DFT results

Calculations on Fm-3m MnS(100) on Fm-3m SrTe(100) with r²SCAN+rVV10 yield an ideal work of separation of 0.49 J/m2, a d$_{min}$ (film–substrate) of 3.01 Å and a potential step due to the interface dipole of 0.43 eV.

With r²SCAN+rVV10, we obtain for I41/amd TiO2(112) on I4/mmm Na3PaF8(001) an ideal work of separation of 0.24 J/m2, a d$_{min}$ (film–substrate) of 2.49 Å and a potential step due to the interface dipole of 0.05 eV.

Calculations on I4/mmm In(101) on I41/a NbO2(100) with r²SCAN+rVV10 (remark: this method failed a lab check: work of separation) yield an ideal work of separation of 0.59 J/m2.

With r²SCAN+rVV10, we obtain for MgH$_{2}$(110) covered by SrH$_{2}$(001) an ideal work of separation of 0.84 J/m2, a d$_{min}$ (film–substrate) of 1.96 Å and a potential step due to the interface dipole of -1.10 eV.

With r²SCAN+rVV10, we obtain for P21/c LaVO4(001) on P21/m PbTi3O7(001) an ideal work of separation of 1.24 J/m2, a d$_{min}$ (film–substrate) of 1.93 Å and a potential step due to the interface dipole of -0.74 eV.

With r²SCAN+rVV10, we obtain for In(101) on Si-ended Mo5Si3(110) (W5Si3 structure) an ideal work of separation of 1.60 J/m2, a metal–substrate work of adhesion W$_{a}$ (not exceeding 2σ_metal) of 1.03 J/m2, a contact angle (CA) of 0 deg and an interlayer distance at the interface of 2.04 Å.

With r²SCAN+rVV10, we obtain for YSe(100) covered by TiN(100) an ideal work of separation of 0.88 J/m2, a d$_{min}$ (film–substrate) of 2.52 Å and a contact potential difference V$_{CPD}$ of 0.12 eV.

With r²SCAN+rVV10, we obtain for BaAl$_{2}$Te$_{4}$(100) covered by Ag$_{2}$ZnSnS$_{4}$(103) an ideal work of separation of 0.48 J/m2, a d$_{min}$ (film–substrate) of 2.84 Å and a potential step due to the interface dipole of 0.86 eV.

With r²SCAN+rVV10, we obtain for MnSe(100) covered by MgO$_{2}$H$_{2}$(0001) an ideal work of separation of 0.31 J/m2, a d$_{min}$ (film–substrate) of 2.66 Å and a potential step due to the interface dipole of -0.34 eV.

Calculations on La(111) in contact with anti-anatase-structured Mo$_{2}$N(001) with r²SCAN+rVV10 (remark: this method failed its lab check) yield an ideal work of separation of 2.88 J/m2, a metal–substrate work of adhesion W$_{a}$ (not exceeding 2σ_metal) of 1.70 J/m2 and a contact angle (CA) of 0 deg.

Calculations on ferroelectric orthorhombic HfO$_{2}$(100) covered by Ta$_{6}$S(10$\bar{1}$) with r²SCAN+rVV10 (remark: this method failed a lab check: work of separation) yield an ideal work of separation of 2.26 J/m2.

Calculations on Au(001) on Si3N4(0001) (β-silicon nitride structure) with r²SCAN+rVV10 (remark: this method failed its lab check) yield an ideal work of separation of 1.00 J/m2, a metal–substrate work of adhesion W$_{a}$ (not exceeding 2σ_metal) of 1.00 J/m2 and a contact angle (CA) of 106 deg.